Simulation summary

slab model of the orthorhombic Pbcn ZrO₂ (010) surface (free-standing, 6 cation layers), indexed on a 5.0 × 5.6 × 5.2 Å cell, with 1 H2O taken up on each face per 26 Å² cell | r2SCAN on r2SCAN+rVV10 geometries (remark: not checked against measurements; the Pbcn crystal isn't quite a minimum; it may have no barrier to the lower form; only metastable) | E − E_ref (ref.: bulk monoclinic P21/c with isolated H₂O at 0 K) 283.1 meV per cation
amorphous 1:1:2 indium-gallium-zinc oxide, O atom (bonded to 2 Ga and 1 Zn; 1.65 Å from the defect) at interstitial H (charge -1; as a hydroxyl; nearest metals Ga at 2.3 Å, Zn at 2.5 Å, Ga at 2.5 Å, Ga at 2.8 Å and Zn at 3.0 Å) | LAK on r2SCAN geometries (remark: such values missed their lab check; a learned potential made the glass; metals trap two of the electrons, and in HSE06 such forms are almost never as stable as charge +1; includes a lasting rearrangement of the glass) | ¹⁷O NMR quadrupolar coupling parameter C_Q 3.93 MHz
cobalt (P6₃/mmc, no. 194), under a constant hydrostatic tension of 2 GPa, in shear on (0001) along [1-100], other stresses relaxed, stress and strain counted from the hydrostatic state | DFT-PBEsol | volumetric strain at a shear strain of 14% 0.9 %
amorphous In-Ga-Zn oxide (In:Ga:Zn = 2:1:3), O atom (bonded to 1 In and 4 Zn; 2.88 Å from the defect) at interstitial H (charge +1; as a hydroxyl; nearest metals In at 2.5 Å, In at 2.6 Å, Ga at 2.6 Å, Zn at 2.7 Å and In at 2.7 Å) | DFT-r2SCAN (remark: not checked against measurements; a learned potential made the glass; without the cell's charged background, about 0.2 eV higher per unit of positive charge; with the core hole its sign may differ) | initial-state ΔBE(O 1s) vs. the O mean in the defect-free film 0.91 eV | initial-state O 1s core-level shift (CLS) from the same atom's binding energy in the pristine structure 0.14 eV
B diffusion along the coincidence interface of Rh(111) with O-terminated α-quartz SiO2(0001), matched at 13:4 surface cells, rotated by 13.9°, SiO2 strained by -1.5% and -1.5% | RPBE (remark: the same calculation in r2SCAN missed its lab check; an idealized interface; metastable, as the host can rebuild around the defect; a path might leave an antisite behind; some host atoms leave their sites in the lowest form) | boron interstitial migration energy in the [1̄01] direction 1.39 eV | boron interstitial migration energy in the [12̄1] direction 1.39 eV
monoclinic hafnium oxide (P2₁/c, no. 14), Al_{Hf}–W_{Hf} pair, in its lowest form at each charge | DD-r2SCAN (remark: not checked against measurements) | relaxation volume ΔV_rel of the +1 charge state, Fermi energy at the valence band edge -9.9 Å³ | ΔV_rel (q = +1, EF = EC) -8.7 Å³ | strain derivative of the defect formation energy, dE_f/dε, for biaxial tension in the (001) plane, q = +1, EF at the VBM 320 meV/% | formation energy strain slope, uniaxial tension ∥ [100], q = +1, EF − E_VBM = 0 108 meV/%
Si–N bond cleavage in SiF₃-NHSiH₃ (silicon nitride cluster model) via acid hydrolysis with aqueous H₃O⁺, 3 further explicit waters, etchant at 1 mol/L, associative path | ωB97M-V/SMD//B3LYP-D4 (remark: this method missed its lab check) | relative free energy of the product complex (PC) at 25 °C, with the sum of the isolated reactants set to zero -24.8 kJ mol⁻¹
BAs (F-43m), interstitial O at the B core of the 90° Shockley partial, Burgers vector 1/6⟨112⟩, line along ⟨110⟩, glide plane (111), core structure: glide set, with the double-period reconstruction, one defect per 13.5 Å of line | HSE06 on r2SCAN geometries (remark: the same calculation in r2SCAN missed its lab check in Si) | binding energy to the dislocation (positive = attractive) at a Fermi level 0.13 eV above the VBM 2.34 eV | binding energy to the dislocation (positive = attractive) at a Fermi level 0.98 eV above the VBM 2.34 eV
monoclinic gallium oxide, As_{O} center, on the 4i site with 3 Ga neighbours at a mean 1.87 Å | DFT-r2SCAN (remark: a lower state may be missing) | number of singly occupied orbitals in the +5 charge state 0.0
hexagonal lanthanum oxide, Oᵢ center, net spin 0 μB at charge +2 and 1 μB at charge +1, in a metastable form at charge +1 | HISS (remark: one charge is never the lowest (negative U); one vibration describes it poorly; the host also self-traps holes; from an extrapolated curve; such barriers missed their lab check, and real ones can be far lower) | Marcus barrier for hole capture in charge state +1 0.31 eV
amorphous HfF4, ligand transfer F* + SiCl3(CH3) → Cl* + SiFCl2(CH3), which hands Cl to a top Hf atom (originally bonded to 6 F), 1.39 nm² cell | transition-state theory on RPBE//r2SCAN+rVV10 (remark: r2SCAN+rVV10 missed its lab check on barriers; one site of one small amorphous model) | log10 of the rate of passing over the activation barrier in s⁻¹ per available site, gas reactant at 1 Torr, 150 °C -14.0 | log10 of the rate of passing over the activation barrier in s⁻¹ per available site, gas reactant at 1 Torr, 250 °C -11.4 | log10 of the rate of passing over the activation barrier in s⁻¹ per available site, gas reactant at 1 Torr, 350 °C -9.6
gas-phase insertion WH2Cp2 + GeH2 → WH(GeH3)Cp2 | PW6B95-D3(BJ)//ωB97X-D3(BJ) (remark: the same calculation in ωB97M-V missed its lab check on activation energies) | activation enthalpy ΔH‡ at 298 K for the singlet pathway from isolated reactants -47.8 kJ mol⁻¹
quartz (silica) (P3₂21, no. 154), Zr_{Si}–Va_{Si} pair, net spin 1 μB at charge -1 and 0 μB at charge -2 | DFT-HSE06 (remark: the same atoms are lower as another defect; it has rearranged away from the named sites; such values missed their lab check) | full width at half maximum of the emission band at 0 K for electron capture at charge -1 0.69 eV | luminescence band width at 0 K for capture of a hole by the defect with charge -2 0.66 eV
zirconium silicate (I4₁/amd, no. 141), P_{Si}–Hᵢ pair, in its lowest form at each charge | DFT-HSE06 (remark: not checked against measurements) | defect level E(0/-2) − Ev, hydrostatic strain with ΔV/V₀ = +1.5% 5.785 eV | CTL (0/-2) referenced to the valence band edge, -2% in-plane biaxial strain on (001) 5.914 eV | CTL (0/-2) referenced to the valence band edge, +2% in-plane biaxial strain on (001) 5.825 eV | Fermi level above EV at which the stable charge state changes between 0 and -2, for the lowest-energy defect orientation at -1% strain under uniaxial stress along [100] 5.890 eV | Fermi level above EV at which the stable charge state changes between 0 and -2, for the lowest-energy defect orientation at +1% strain under uniaxial stress along [100] 5.873 eV
c-boron nitride, Sb_{B} center, charge +2 | HSE06 (partly with r2SCAN force constants) + T-matrix (remark: not checked against measurements; the defect's scattering is probably a little low; a charged defect's resonance can depend on the cell's size; from a small supercell, whose images affect the defect strongly) | lowest resonant phonon-scattering frequency, sharp or broad, from the scattering phase shifts 5.7 THz
Al(CH3)2Cl adsorbed on Al-terminated θ-CuAl2(001) precovered with 3.8 (Cp) per nm², 1.83 nm² cell | rev-vdW-DF2 (remark: this method missed its lab check on clean surfaces; the surface itself rearranges; an adsorbed state may be short-lived; the search may have missed a lower arrangement of the layer) | chemisorption or physisorption energy (negative if bound) -0.89 eV
nickel monoaluminide (Pm3̄m, no. 221), randomly distributed Mo_Ni substitutional defects, 2.8 per 100 lattice sites, or 6% of the Ni sites | DFT-PBEsol | typical nearest-neighbor distance d(Mo–Mo) 4.49 angstrom | typical shortest Mo–Ni distance for each Mo atom 2.87 angstrom | typical shortest Mo–Al distance for each Mo atom 2.54 angstrom | typical nearest-neighbor distance d(Ni–Ni) 2.82 angstrom | typical shortest Ni–Al distance for each Ni atom 2.46 angstrom | typical nearest-neighbor distance d(Al–Al) 2.83 angstrom
InGaZnO4 (R3m) with Y on 11.1% of the Zn sites (1.4×10²¹ cm⁻³), crystal with Ga and Zn in separate layers, periodic array of neutral dopants, at the undoped r2SCAN lattice, no spin-orbit coupling | LAK on r2SCAN geometries (remark: not checked against measurements) | εF − εc 1.282 eV
otherwise clean InP(111)A (2×2), reaction C(CH3)3* → H* + CH2C(CH3)2(g) (β-hydride elimination; the group's β H atom goes to the In atom that bore the alkyl) at two bonded surface atoms (In-C(CH3)3 and bare P), 1.80 nm² cell | rev-vdW-DF2//r2SCAN+rVV10 (remark: not checked against measurements; its electronic state is in doubt; the saddle covers only part of the step) | energy barrier of the reverse surface reaction, from adsorbed products 0.71 eV
C₂H₄ on the 2×1 reconstructed Si(100) surface terminated by one F per dimer atom, coverage 0.85 per nm², intact | HSE06-D3//r2SCAN+rVV10 (remark: not checked against measurements; at best metastable, as a reacted form is lower in r2SCAN+rVV10) | E_slab+ads − E_slab − E_ads,free -0.21 eV
non-crystalline GeSe₂, one NH3 molecule, at one cell's bottleneck, centred 2 Å from the nearest atom of the undisturbed glass, closest contact H to Se 2.40 Å | r2SCAN+rVV10 (remark: a learned potential made the glass; a lower path may be missing; the top is approximate, as no saddle converged) | hop distance over the barrier 4.3 angstrom | maximum host-atom displacement between the endpoints of the migration step 1.2 angstrom | energy barrier for that single jump from its higher-energy side at coarser settings 0.02 eV | energy barrier for that single jump from its lower-energy side at coarser settings 0.66 eV
SiO₂/GaN (polar faces), Ga atom (bonded to 2 N at 1.95 to 1.99 Å and 1 O at 2.22 Å; bonded to the added O; 0.6 Å into the GaN from the interface at the Ga face (0001) of GaN) at an N vacancy with added O (charge 0; spin moment 1 μB; 1.4 Å into the GaN from the interface at the Ga face (0001) of GaN) in a stack | DFT-HSE06 (remark: one small model of the interface) | q_IAO(Ga) in the ground state 0.70 e
bulk MgF2 (P42/mnm), etch reaction MgF2(s) + 2 N2H4(g) → MgF2(N2H4)2(g) | ωB97M-V//r2SCAN+rVV10 (remark: only r2SCAN+rVV10 has a lab check's verdict) | ΔE_rxn per atom removed (overall reaction) 1.61 eV
crystalline GaSb (F-43m) containing 6.25 Ge_Sb impurities per hundred Sb sites (1.1×10²¹ cm⁻³), periodic array of neutral dopants, at the undoped r2SCAN+rVV10 lattice, no spin-orbit coupling | LAK on r2SCAN geometries (remark: not checked against measurements) | energy separation of the L valley from the lowest conduction band minimum in the undoped crystal 0.132 eV | L-valley energy shift with respect to the CB edge due to doping 0.027 eV | undoped-host conduction valley offset from the CBM at 0.81 along Γ→X 0.467 eV | doping-induced shift of the conduction band valley at 0.81 of the way from Γ to X relative to the band edge 0.042 eV